Calculated properties

rev-vdW-DF2 predicts that Mo-site Cu in free-standing 2H-MoTe2 single layer (remark: such values missed their lab check) has a transition level above valence band (+2/+1) of -0.43 eV, a transition level below conduction band (+2/+1) of 1.54 eV, a transition level relative to the vacuum level (+2/+1) of -5.51 eV, a transition level above valence band (+1/0) of 0.07 eV, a transition level below conduction band (+1/0) of 1.04 eV and a transition level relative to the vacuum level (+1/0) of -5.01 eV. DD-RSH-CAM predicts that Ga on Zr's site in Pb2ZrTiO6 (R3m) (remark: this method missed its lab check) has a transition level above valence band (+1/-1) of 0.59 eV and a transition level below conduction band (+1/-1) of 3.79 eV.